Computed values

## monoclinic ZrO2 in P21/c, Tc on Zr's site, charge 0, spin 3/2, about C1 symmetry, nucleus: Tc with 6 O at 1.94 to 2.16 Å, part of the defect and with the most spin
PBEsol on HSE06 geometries results
remark: not checked against measurements
quadrupole coupling constant C$_Q$ of ⁹⁹Tc: -10.0 MHz

## β-Si3N4 in P63/m, Tc on Si's site, charge +1, spin 1, about Cs symmetry, nucleus: Tc with 4 N at 1.83 to 1.92 Å, part of the defect and with the most spin
DD-PBE0 on HSE06 geometries results
remark: not checked against measurements
quadrupole coupling constant C$_Q$ of ⁹⁹Tc: 19.6 MHz